Simulation summary

Calculations on BaCuS2 [P4/nmm, No. 129] with DFT-r2SCAN yield a N(EF) of 0.42 per eV per atom.

With DFT-r2SCAN, we obtain for NaCe2(PO4)3 [Cc] a mean atoms-in-molecules (AIM) charge on Na of 0.92 e, a mean atoms-in-molecules (AIM) charge on Ce of 2.55 e, a mean atoms-in-molecules (AIM) charge on P of 3.87 e and a mean atoms-in-molecules (AIM) charge on O of -1.47 e.

With DFT-r2SCAN, we obtain for Y6Pt2Zn [Immm, No. 71] an intraband plasma frequency of 1.71 eV, an rms band velocity at the Fermi level of 1.73 ×10⁵ m/s, a ρ0λ product of 32.1 ×10⁻¹⁶ Ω m², a ħω_p,min of 1.68 eV, a maximum plasma energy ħω_p of 1.74 eV and a resistivity × MFP along the best axis of 31.2 ×10⁻¹⁶ Ω m².

With DFT-r2SCAN, we obtain for recoil-free γ-ray resonance absorption by tin-119 in AuSn3 [I4/mmm, No. 139] an average Mössbauer isomer shift (IS) referenced to CaSnO3 or SnO2 of 2.47 mm/s.

With DFT-r2SCAN, we obtain for Sr2NiPt3Sb4 [P-4m2, No. 115] a 450 nm reflectance of 37 %, a 550 nm reflectance of 44 %, a 633 nm reflectance of 50 % and a 650 nm reflectance of 51 %.

Calculations on Cu6OF11 [P1, No. 1] with DFT-r2SCAN yield a hole effective mass at 13° from the c axis of 12 m₀, an effective hole mass at 16 degrees from the direction perpendicular to the a–c plane of 17 m₀ and a hole mass 10° off the bc-plane normal of 42 m₀.

With r2SCAN shifted to the HSE06 gap, we obtain for lanthanum selenite (La2(SeO3)3) [P-1, No. 2] a refractive index in the long-wavelength limit of 1.86, a high-frequency dielectric constant ε∞ of 3.45, a RI at 589 nm of 1.89, a static electronic birefringence of 0.128, a birefringence value (Δn) at λ = 589 nm of 0.138 and a V-number of 38.

Calculations on beta-Li2TiO3 [C2/c] with DFT-r2SCAN yield a hole mass 3° off the ab-plane normal of 1.2 m₀, an effective hole mass parallel to b of 2.9 m₀ and a mh* (3° from a) of 3.1 m₀.

Calculations on Dy3Zn11 [Immm, No. 71] with DFT-r2SCAN yield a ρλ along the worst axis of 22.5 ×10⁻¹⁶ Ω m².

With DFT-r2SCAN, we obtain for Na2ZrGeS5 [Cmc21] a convex hull distance ΔE_hull of 48 meV/atom, an E_coh per atom of 4.17 eV per atom and a ρ of 3.01 g/cm^3.

Calculations on Gd2Ni12As7 [P-6] with DFT-r2SCAN yield an average atomic basin volume of gadolinium from Bader analysis of 16.1 Å^3, an average atomic basin volume of nickel from Bader analysis of 11.6 Å^3 and an average atomic basin volume of arsenic from Bader analysis of 16.5 Å^3.

Calculations on L12 triiron aluminide with DFT-r2SCAN yield an unscreened plasma energy of the conduction electrons of 3.80 eV, a lowest-energy plasmon of 7.73 eV, a −ε1/ε2 at 633 nm of 0.57, a solar-weighted absorptance of an optically thick sample of 36 %, a T_lum (film thickness 10 nm) of 21 % and a mean imaginary part of the interband dielectric function from 800 to 2500 nm of 47.

Calculations on LaRh6Ge3Si [P-6m2] with DFT-r2SCAN yield a ΔHf of -0.87 eV per atom.

Calculations on C7H11MnN2O4P [P21, No. 4] with r2SCAN+rVV10 yield a valence-band separation Ev1 − Ev2 within the VBM spin channel of 0.40 eV.

Calculations on recoil-free γ-ray resonance absorption by iridium-193 in Ni2IrSi [Fmmm, No. 69] with DFT-r2SCAN yield an Ir isomer shift relative to Ir metal of 0.02 mm/s.

Calculations on SrLaBi [I4/mmm, No. 139] with r2SCAN+rVV10 yield a DOS at EF with SOC of 0.67 per eV per atom.